Calculated properties

Task: estimate the r2SCAN meta-GGA result for a Zn atom (neighbours O at 1.93, 2.08 and 2.09 Å; H at 1.63 and 2.19 Å; nearest metal Zn at 2.72 Å; 1.63 Å from the defect) at an O vacancy holding two H (charge 0; as two H on metals; the missing O was bonded to 4 Zn; nearest metals Zn at 2.0 Å, Zn at 2.1 Å, Zn at 2.4 Å, Zn at 2.8 Å and Zn at 2.9 Å) in amorphous ternary oxide containing gallium and zinc in a mole ratio of 1 to 5 (remark: not checked against measurements; a learned potential made the glass; includes a lasting rearrangement of the glass; with the core hole its sign may differ).
Answer: initial-state ΔBE(Zn 1s) vs. the Zn mean in the defect-free film 0.94 eV and Zn 1s binding energy shift in the initial-state approximation, relative to the same atom without the defect 0.53 eV

Q: What does r²SCAN+rVV10 give for the reaction Ga(C2H5)3(g) → Ga(C2H5)2* + C2H5* (dissociative adsorption; Ga(C2H5)2 goes to the N atom and C2H5 to the In atom) at two bonded surface atoms (bare In and bare N) on InN(101̄0) clean surface (in-plane supercell area 1.61 nm²) (remark: this method missed its lab check on barriers)?
A: The activation barrier from the adsorbed state is 0.12 eV, the transition-state energy relative to the separated reactants is -2.13 eV and the backward reaction barrier is 0.76 eV.

Q: What does r²SCAN-D4//rev-vdW-DF2 give for solid Cr(C8H10O2)(CO)3 (C8H10O2 has SMILES COc1cccc(OC)c1) (orthorhombic molecular crystal, Pnma (No. 62), Z = 8) (remark: the same calculation in rev-vdW-DF2 missed its lab check on differences between like compounds; the volume may be wrong, to judge by measurements)?
A: The ΔE_sub (static, no vibrations) is 120.1 kJ/mol, the heat of sublimation at 298 K is 114.3 kJ/mol and the DFT-D4 dispersion term in the electronic sublimation energy is 59.7 kJ/mol.

Q: What does HSE06 on r²SCAN geometries give for an O atom (bonded to 2 Ga; to 2 Ga and 1 Zn without the defect; 1.61 Å from the defect) at interstitial H (charge -1; as a hydroxyl; nearest metals Ga at 2.3 Å, Ga at 2.4 Å, Ga at 2.6 Å, Zn at 2.7 Å and Ga at 3.1 Å) in amorphous ternary oxide containing gallium and zinc in a mole ratio of 5 to 1 (remark: such values missed their lab check; a learned potential made the glass; metals trap two of the electrons)?
A: The ¹⁷O quadrupole coupling constant (C_Q) is -5.99 MHz.

Q: What does binary-encounter-Bethe (BEB) theory on G0W0 levels//ωB97X-D3(BJ) give for gaseous WO2I (name: iododioxotungsten) (remark: not checked against measurements)?
A: The Maxwellian electron-impact ionization rate coefficient at T_e = 2 eV is 3.2e-16 m³/s, the Maxwellian electron-impact ionization rate coefficient at T_e = 3 eV is 2.8e-15 m³/s, the Maxwellian electron-impact ionization rate coefficient at T_e = 5 eV is 1.8e-14 m³/s and the Maxwellian electron-impact ionization rate coefficient at T_e = 10 eV is 9.1e-14 m³/s.

Task: estimate the r2SCAN meta-GGA result for an O atom (bonded to 1 In and 2 Ga; 3.94 Å from the defect) at an O vacancy with one H 6.0 Å away (charge -1; as H on metal; the missing O was bonded to 1 In and 2 Ga; the metals nearest to the vacant site are In at 2.0 Å, Zn at 2.3 Å, Ga at 2.5 Å, Ga at 3.0 Å and In at 3.1 Å) in amorphous In-Ga-Zn-O (In:Ga:Zn = 2:3:1) (remark: not checked against measurements; a learned potential made the glass; it may ionize in a larger cell; metals trap two of the electrons, and in HSE06 such forms are almost never as stable as charge +1; without the cell's charged background, about 0.2 eV higher per unit of positive charge; with the core hole its sign may differ).
Answer: initial-state ΔBE(O 1s) vs. the O mean in the defect-free film 0.17 eV and O 1s binding energy shift in the initial-state approximation, relative to the same atom without the defect -0.14 eV

Q: What does rev-vdW-DF2 give for solid Mo(C6H8N)3 (C6H8N has SMILES Cc1ccc(C)[n-]1) (molecular crystal, sp. gr. P21/c, Z(primitive) = 8)?
A: The volumetric mass density is 1.499 g cm⁻³ and the length of the crystallographic unique axis is 12.882 Å.

Task: estimate the HSE06 hybrid DFT result for manganese at the gallium position (Mn_Ga) in hexagonal gallium nitride (charge +1, spin 3/2, about Cs symmetry, nucleus: Ga with 4 N at 1.93 to 2.00 Å, 3.21 Å from the atom with the most spin, mean of 2 alike).
Answer: e²qQ/h for ⁶⁹Ga 16.1 MHz, EFG asymmetry parameter η 0.26, Voronoi atomic spin population ρ 0.010 electrons, local s-channel spin population (PAW-sphere projection) 0.004 electrons and atomic p spin population ρ_p (PAW sphere) 0.007 electrons

Q: What does HSE06 hybrid DFT give for ruthenium interstitial embedded in the layer of an unsupported 2H-WSe₂ monolayer?
A: The q at E_F = E_VBM + E_g/2 is 0.00 e, the maximum stable defect charge q_max is 1 e and the lowest accessible stable charge state q is -1 e.

Task: estimate the HSE06 + one-dimensional multiphonon theory result for the vacancy–zinc complex (v_Al–Zn_Al) in wurtzite aluminum nitride (N↑ − N↓ equivalent to 2 μB at q = -2 and 1 μB at q = -3, higher-lying local minimum at q = -3) (remark: the pair isn't bound at some charges; from an extrapolated curve; other routes probably dominate; such values missed their lab check badly, and real capture can be far faster).
Answer: σ_p(T = 300 K) for direct multiphonon capture of a hole at a defect of charge -3 1.9e-24 cm², σ_p(T = 150 K) for direct multiphonon capture of a hole at a defect of charge -3 1.7e-24 cm², σ_p(T = 450 K) for direct multiphonon capture of a hole at a defect of charge -3 6e-24 cm², C_p (300 K, direct multiphonon capture, defect charge q = -3 before capture) 1.8e-17 cm³/s and E_a(σ_p) near 300 K, q = -3 before capture 0.04 eV

Task: estimate the PBEsol on r²SCAN geometries result for an added Ru atom in a-Zn₂SiO₄ (ensemble mean over amorphous models, lowest-energy site in each) (remark: not checked against measurements; a learned potential made the glass).
Answer: trap level E_t − E_v (4+/3+) 0.33 eV, trap level E_t − E_v (3+/2+) 0.94 eV and trap level E_t − E_v (2+/1+) 1.30 eV

Task: estimate the r²SCAN on r²SCAN+rVV10 geometries result for an S atom (in C2H5S; bonded to C, and to Zn of the surface; accepting an H bond from O) of reacted EtSH (split into C2H5S (on Zn) and H (on O)) on bare w-ZnO(101̄0) (adsorption density 0.75 nm⁻²) (remark: other products may be lower).
Answer: Bader charge on S in the ground state -0.51 e, net Bader charge of the core-ionized sulfur atom, core-hole charge included -0.28 e and screening electrons gained by the adsorbate with the core hole (Bader count, which overstates charge transfer) 0.36

Task: estimate the HSE06-D3(BJ)//r²SCAN+rVV10 with a CCSD(T) cluster correction result for the etch step (*NH)SiF(CH3)2 + HF(g) + NH3(g) → *NH2 + NH3(g) + SiF2(CH3)2(g) (HF breaking the last Si-N back bond, with NH3 as the proton's relay) on (101)-oriented α-cristobalite SiO₂ with 4.9 single surface silanol groups per square nanometer (A_cell = 1.63 nm²) (remark: not checked against measurements; a proton is already shared or passed in the adsorbed state).
Answer: co-adsorption energy of the two reactant molecules (negative if bound) -1.40 eV

Q: What does RPBE//rev-vdW-DF2 give for the reaction Ni(iPr-dad)2* → Ni(iPr-dad)* + iPr-dad* on Al/Ni-terminated NiAl(110) precovered with 7.3 CH3 per nm² (1.64 nm² cell, iPr-dad: 1,4-diisopropyl-1,4-diazabutadiene)?
A: The energy of the activated complex relative to the reactant in the gas phase is 2.80 eV.

Q: What does r2SCAN meta-GGA give for interstitial Rh in zinc-blende GaAs (space group F-43m) (net spin 2 μB at charge +1 and 1 μB at charge 0)?
A: The mass-weighted displacement ΔQ between charge states +1 and 0 is 4.15 amu^½ Å and the maximum atomic displacement between charge states +1 and 0 is 0.23 Å.

Task: estimate the HSE06 on r²SCAN+rVV10 geometries result for a ZrSSe/SnSe₂ van der Waals bilayer in AbC BcA stacking, upper ZrSSe layer with S facing SnSe₂, Se facing vacuum and Zr in between (sites labeled bottom to top, uppercase for anions and lowercase for cations, strained to the same lattice parameter) (remark: not checked against measurements).
Answer: calculated E_g 1.30 eV

Task: estimate the r²SCAN+rVV10 result for Nb on Mo's site beside C on S's site in free-standing monolayer 2H-MoS2 (remark: not checked against measurements).
Answer: formation energy when neutral (from bcc Nb, graphite, bcc Mo and α-S) 3.49 eV

Task: estimate the HSE06 hybrid DFT result for F occupying the oxygen site in a-Ga₂O₃ (per-site values, averaged) (remark: a learned potential made the glass; not checked against measurements).
Answer: trap depth E_c − E_t (1+/1−) 0.01 eV

Task: estimate the r²SCAN+rVV10 result for wurtzite ZnS with 16.7% Cd on the cation sublattice (zero pressure, one Zn₄₀Cd₈S₄₈ SQS).
Answer: average Born dynamical charge of Zn transverse to the c axis 1.95 e, mean BEC of Zn along c 2.04 e, average Born dynamical charge of Cd transverse to the c axis 2.05 e, mean BEC of Cd along c 2.15 e, average Born dynamical charge of S transverse to the c axis -1.96 e and mean BEC of S along c -2.06 e

Q: What does rev-vdW-DF2 give for HCO on (111)-oriented rhodium with a preadsorbed MeCp density of 1.9 × 10¹⁴ cm⁻² (slab cell with a surface area of 1.57 nm²)?
A: The minimum adsorbate–surface C–Rh distance is 2.07 Å, the minimum adsorbate–surface O–Rh distance is 2.10 Å, the C–H bond length in the adsorbate is 1.11 Å and the C–O bond length in the adsorbate is 1.30 Å.

Task: estimate the HISS result for N on O's site next to Ta on Hf's site in monoclinic HfO2 (space group P21/c) (on the O site with 4 Hf neighbours at a mean 2.20 Å, net spin 0 μB at charge 0 and 1 μB at charge -1).
Answer: mass-weighted displacement ΔQ between charge states 0 and -1 1.46 amu^½ Å and maximum atomic displacement between charge states 0 and -1 0.13 Å

Task: estimate the HSE06 on r²SCAN geometries result for heavily oxygen-doped BAs (F-43m, 2.3×10²¹ dopant atoms/cm³ on 6.25% of the arsenic sites) (periodic impurities in the neutral charge state, lattice vectors from r2SCAN before doping, defect point group C_2v, SOC off) (remark: not checked against measurements; the conduction band edge is ill-defined).
Answer: spin-down (minority) shift on doping of the lowest branch of the split conduction band edge -0.403 eV, spectral wt. (lowest CB-edge sublevel, minority spin) 37 %, doping-induced conduction-band-edge shift ΔE_c for the second-lowest split component (minority spin) 0.372 eV, minority-spin spectral weight of the second-lowest CBM sublevel 8 %, minority-spin ΔE_CB of the third-lowest split conduction band edge level on doping 0.642 eV and third-lowest split CB-edge level spectral weight, minority spin 44 %

Q: What does r²SCAN ΔSCF on r²SCAN+rVV10 geometries give for a C atom (in C4H12N2Zr; bonded to 3 H and N; one of 4 alike) of the adsorbed product of the step O-H* + O-Zr(NMe2)3* → (O)2Zr(NMe2)2* + HNMe2 (earlier: Zr(NMe2)4 binds at O-H and loses NMe2 as HNMe2) on amorphous InGaZnO4 with 6.9 OH per nm² (coverage 0.86 per nm²) (remark: not checked against measurements; one small patch, and a learned potential made the glass; the surface is metastable, as it has a lower form; the product may have lower forms)?
A: The shift in C 1s binding energy from C bonded to 3 H and N in gas-phase Zr(NMe2)4 (mean over 8 atoms) is -0.81 eV, the initial-state part of the C 1s shift (relative to C bonded to 3 H and N in gaseous Zr(NMe2)4, a mean over 8 such atoms) is 0.07 eV and the final-state effect on the C 1s BE shift relative to C bonded to 3 H and N in gaseous Zr(NMe2)4, an average over 8 such atoms is -0.88 eV.

Q: What does HSE06 (relaxed in HSE06) give for O interstitial in an amorphous In-Ga mixed oxide (In:Ga = 1:1 by moles of metal) (site whose q = 0 relaxed structure is a peroxide, cation distances 1.90 Å (Ga), 2.18 Å (In) and 2.53 Å (In) for one O, 2.13 and 2.43 Å (both In) for the other, n-type limit with E_F at the CBM, ½O₂ reservoir) (remark: a learned potential made the glass; not checked against measurements, and a related check on crystals missed; one site in one model; a lower form of another sort isn't counted)?
A: The ΔE_f (charge -1) is 0.39 eV.

Q: What does r2SCAN meta-GGA give for the hydrogen interstitial (Hᵢ) in titanium silicon carbide (Ti₃SiC₂) (space group No. 194) (H in another low-energy site, 3×Ti + 3×Si + 1×C coordination, 2.03 Å away from the nearest ideal Si site) (remark: not checked against measurements)?
A: The relative energy E_rel with respect to the site most favoured by r2SCAN (H with 2 Ti and 3 Si neighbours, no zero-point correction) is 0.09 eV.

Task: estimate the optB88-vdW//rev-vdW-DF2 result for the reaction Ti(C6H6)2* → Ti(cyclo[CCHCHCHCHCH])(C6H6)* + H* on Si/Ti-terminated C54-TiSi2(131) (axes a < b < c) (remark: the same calculation in rev-vdW-DF2 missed its lab check; the barrier may be too low, as DFT didn't follow the whole path).
Answer: E_TS − E_IS, with the adsorbed reactant as initial state 0.59 eV and energy of the activated complex relative to the reactant in the gas phase -0.90 eV

Q: What does r2SCAN meta-GGA give for Ta substituting for Si at the coincidence interface of Si-terminated CoSi2(111) with N-terminated WC-type TaN(0001) (one solute atom per 0.86 nm², matched at 7:12 surface cells, rotated by 10.9°, TaN strained by -2.2% and -2.2%) (remark: not checked against measurements; an idealized interface, with no sites tried inside the TaN; a lower structure may exist; the clean interface may be only metastable; the conductor would break within itself first; the fracture surfaces are metastable)?
A: The energy to move a solute from a substitutional site in bulk CoSi₂ to the CoSi₂ fracture surface (negative if bound) is -0.38 eV.

Q: What does optB86b-vdW give for a bilayer of MoSiGeN4 (N-Ge-N-Mo-N-Si-N from the bottom) on MoSi2N4 sliding from AbBcBbA BaAcAaB to AbBcBbA CbBaBbC stacking (sites labeled bottom to top, uppercase for anions and lowercase for cations, strained to the same lattice parameter) (remark: not checked against measurements)?
A: The lattice constant a is 2.927 Å, the change in the electrostatic potential offset (upper vacuum plateau minus lower) is -86.3 mV, the switchable 2D polarization (half the absolute change in out-of-plane dipole moment per unit area) is 0.382 pC/m and the peak interlayer shear stress (out of AbBcBbA BaAcAaB stacking) is 1021 MPa.

Task: estimate the LAK on r²SCAN geometries result for an O atom (bonded to 1 In and 2 Ga; 2.90 Å from the defect) at an O vacancy (charge 0; the missing O was bonded to 2 In, 1 Ga and 1 Zn; nearest metals In at 1.7 Å, Ga at 1.8 Å, In at 2.7 Å, Zn at 2.7 Å and Ga at 3.6 Å) in amorphous In-Ga-Zn-O (In:Ga:Zn = 3:1:2) (remark: such values missed their lab check; a learned potential made the glass).
Answer: ¹⁷O quadrupole coupling constant (C_Q) 4.81 MHz

Task: estimate the r²SCAN-D4/SMD//B3LYP-D4 result for the aqueous cleavage of the Zn-O bond of Zn(OH)(H2O)2-OIn(OH)2(H2O) (a cluster model of an oxide of In, Ga, Zn or Sn, such as IGZO or ITO) by HF2⁻ (3 further explicit waters, etchant at 1 mol/L, a path on which the metal first binds the new group) (remark: this method missed its lab check; the change with temperature is unreliable; the metal has fewer neighbors than in many solids, so may react far more easily than its film; the metal may hold too few waters; ωB97M-V's barriers on metals are below measured ones; forms with a further bridge, which can be much lower, were left out).
Answer: common logarithm of the transition-state theory (TST) rate per bond per second in 1 molar etchant at 80 °C 8.5

Task: estimate the r2SCAN meta-GGA result for GaP (F-43m) with Si on 1.56% of the P sites (3.9×10²⁰ cm⁻³) (periodic array of neutral dopants, at the undoped r2SCAN lattice, no spin-orbit coupling) (remark: not checked against measurements).
Answer: folding-corrected band slope dE/dk at the Fermi surface relative to the undoped band's 0.92, Bloch character of the unfolded band at the Fermi energy 78 %, fraction of the band's weight on silicon at the Fermi surface 5.6 % and replaced-atom character of the undoped band at the Fermi surface 1.1 %

Q: What does optB86b-vdW on r²SCAN geometries give for Au on Ti's site in Ti2AlN (space group P63/mmc) (remark: not checked against measurements)?
A: The dissolution energy of Au with elemental bulk Au and Ti as reference states is 2.82 eV.